DFT results

Si–N bond rupture upon H3PO4 attack on the silicon nitride model compound Si(NH2)2F-NH2 in aqueous media (microsolvated by 3 extra waters, 1 mol/L etchant, associative route) was studied in ωB97M-V/SMD//B3LYP-D4 (remark: this method missed its lab check; ωB97M-V's Si-N barriers are far below those from measured etch rates), where its electronic part (gas phase) of the Gibbs activation barrier at 25 °C equals -44.3 kJ mol⁻¹, its ΔΔG‡_solv (continuum model, 25 °C) equals 102.4 kJ mol⁻¹, its ΔZPE‡ at 25 °C equals -11.6 kJ mol⁻¹, its thermal enthalpy contribution to the Gibbs free energy of activation at 25 °C equals 3.9 kJ mol⁻¹ and its −TΔS‡ at 25 °C equals -9.0 kJ mol⁻¹.

An O atom (bonded to 4 Ga; to 3 Ga without the defect; 2.13 Å from the defect) at an O vacancy (charge +2; the missing O was bonded to 3 Ga; nearest metals Ga at 1.8 Å, Ga at 2.2 Å, Ga at 2.4 Å, Ga at 2.4 Å and Ga at 3.2 Å) in amorphous Ga2O3 was studied in HSE06 on r2SCAN geometries (remark: such values missed their lab check; a learned potential made the glass; includes a lasting rearrangement of the glass), where its ¹⁷O quadrupolar coupling constant C_Q equals -3.64 MHz.

Within PBEsol + Boltzmann transport with a constant mean free path, V2HfH4 (I4_1/a, no. 88) (r2SCAN-relaxed structure) (remark: not checked against measurements) is found to have an orbital MR (B ⊥ I, Bλ = 100 T nm, three-axis average) of 1.5 %, an orbital MR (B ⊥ I, Bλ = 1000 T nm, three-axis average) of 42 %, a relative resistivity change from orbital motion in a longitudinal magnetic field, averaged over three axes at Bℓ = 100 T nm of 0.97 % and a relative resistivity change from orbital motion in a longitudinal magnetic field, averaged over three axes at Bℓ = 1000 T nm of 19 %.

Within ωB97X-D3(BJ), gaseous iBu⁺ (singlet, rearranged, cation of: isobutyl radical) is found to have a zero point energy (ZPE) of 3.196 eV.